Calculated properties

At the GGA-PBEsol level, B replacing Si (B_Si) (site 1 of 2) in GeSi₃O₈ (P2/m, No. 10) (16.7% B doping) shows a computed largest energy gap near the Fermi level of 3.110 eV and a computed E_LUMO − E_HOMO of 0.000 eV.
When ZnTe (cubic, F-43m) is measured, the band gap is 2.2 eV (298 K). At the HSE06@PBE level, ZnTe (P6222) shows a computed largest energy gap near the Fermi level of 1.345 eV and a computed E_LUMO − E_HOMO of 1.345 eV.